According to DFT (PBEsol), CoSe (R3m) has a bulk modulus of 134 GPa.

At the r2SCAN meta-GGA level, a (100)-oriented surface of Ga5Y3O12 (Ia-3d, #230) shows a surface energy of 1.70 J/m2.